Within PBEsol ΔSCF on r2SCAN+rVV10 geometries, an O atom (in C5H7O2; bonded to C, and to Y of the surface) of reacted acetylacetone (enol) (split into C5H7O2 (on Y) and H (on O)) on adsorbate-free Y2O3(111) in the bixbyite structure (adsorbed at an areal density of 0.52/nm²) (remark: its lab check passed, but had no case like this; other products may be lower) is found to have an O 1s BE (vs. E_vac of the adsorbate-free surface, one-point calibration to experiment) of 536.62 eV and an O 1s core-level shift with respect to the substrate line of 2.58 eV.
A surface O atom (bonded to H and Si, and to Hf of the adsorbate; level with the adsorbate-free surface's top heavy atom) beside the adsorbed product of the step O-Hf(OEt)3* → O-HfH(OEt)2* + MeCH=O (earlier: Hf(OEt)4 monomer binds at O-H and loses OEt as EtOH) on α-cristobalite SiO2(101) with 4.9 single silanols per nm² (coverage 0.61 per nm²) was studied in PBEsol ΔSCF on r2SCAN+rVV10 geometries (remark: its lab check passed, but had no case like this; the product may have lower forms), where its O 1s BE (vs. E_vac of the adsorbate-free surface, one-point calibration to experiment) equals 539.15 eV and its O 1s core-level shift with respect to the substrate line equals 1.21 eV.
Within PBEsol ΔSCF on r2SCAN+rVV10 geometries, a surface O atom (bonded to H and 2 Al, and to Hf of the adsorbate; donating an H bond to O; 1.3 Å below the adsorbate-free surface's top heavy atom) beside intact adsorbed Hf(OiPr)4 on amorphous Al2O3 with 7.2 OH per nm² (coverage 0.45 per nm²) (remark: its lab check passed, but had no case like this; one small patch, and a learned potential made the glass; the surface is metastable, as it has a lower form) is found to have an O 1s BE (vs. E_vac of the adsorbate-free surface, one-point calibration to experiment) of 537.10 eV and an O 1s core-level shift with respect to the substrate line of 1.05 eV.
Within r2SCAN ΔSCF on r2SCAN+rVV10 geometries, an O atom (bonded to C, and to Zn of the surface; O-C 1.30 Å, O-surface Zn 2.07 Å) of intact adsorbed Mo(CO)6 on hydroxylated wurtzite ZnO(0001) surface with 5.6 OH per nm² in bridge sites (adsorbed at an areal density of 0.92/nm²) (remark: its lab check passed, but had no case like this; the slab has an unscreened polarization field; the slab's own field lowers the top's lines by roughly 0.2 eV against the substrate's; a bond of the surface opens) is found to have an O 1s BE (vs. E_vac of the adsorbate-free surface, one-point calibration to experiment) of 533.98 eV, an O 1s core-level shift with respect to the substrate line of 0.70 eV and an initial-state contribution to the O 1s core-level shift relative to the substrate peak of 0.20 eV.
An O atom (in CHO2; bonded to C, and to 2 La of the surface; accepting an H bond from O) of the adsorbed product of the step OH* + HCOOH → O2CH* + H2O on hydroxyl-covered hexagonal La2O3(0001) bearing 10.0 OH groups per square nanometer (adsorbed at an areal density of 0.83/nm²) was studied in HSE06 ΔSCF on r2SCAN+rVV10 geometries (remark: its lab check passed, but had no case like this; one of several forms of this termination; the surface is metastable, as it has a lower form; the product may have lower forms; a little less sure, as it converged slowly), where its O 1s BE (vs. E_vac of the adsorbate-free surface, one-point calibration to experiment) equals 535.85 eV.
Within r2SCAN ΔSCF on r2SCAN+rVV10 geometries, an O atom (in a molecule with no bond to the surface; bonded to C; accepting an H bond from N, accepting an H bond from O) of intact adsorbed 2,2,6,6-tetramethyl-3,5-heptanedione (enol) on (0001)-oriented β-Si3N4 with surface concentrations of 6.0 × 10¹⁴ NH2/cm² and 6.0 × 10¹⁴ NH/cm² (adsorbed at an areal density of 0.67/nm²) (remark: its lab check passed, but had no case like this; less sure, as electrons probably drifted into a level that the hole pulls down) is found to have an O 1s BE (vs. E_vac of the adsorbate-free surface, one-point calibration to experiment) of 536.29 eV.
Within PBEsol ΔSCF on r2SCAN+rVV10 geometries, an O atom (bonded to C, and to Al of the surface; O-C 1.33 Å, O-surface Al 1.77 Å; one of 2 alike) of intact adsorbed Mo(CO)6 on clean AlN(10-10) (adsorbed at an areal density of 1.08/nm²) (remark: its lab check passed, but had no case like this; a bond of the surface opens) is found to have an O 1s BE (vs. E_vac of the adsorbate-free surface, one-point calibration to experiment) of 536.11 eV.
An O atom (bonded to 2 Ti at 2.14 to 2.33 Å and 3 Zr at 2.22 to 2.37 Å; 2.4 Å from the defect's centre; 1.5 Å outside the electrode's outer plane that the polarization points towards) at a Ti vacancy (in the electrode's outer plane that the polarization points towards) in a stack of orthorhombic Hf0.5Zr0.5O2 between TiN(111) electrodes was studied in r2SCAN ΔSCF (remark: atoms' shifts narrowly missed their lab check; one small model of the interface; atoms move off their sites; the stack's own moments are left out; the oxide's binding energies are probably too high), where its O 1s BE (vs. E_F, calibrated to one measured line) equals 531.33 eV.